Within HSE, Li_Sb in BiSbTe3 (No. 10) (ordered phase of the alloy) is found to have a nearest-neighbour distance d_NN of Li (neighbour: Te), charge -2 of 2.90 Å and a magnitude of the Li displacement from its lattice site for defect charge -2 of 0.10 Å.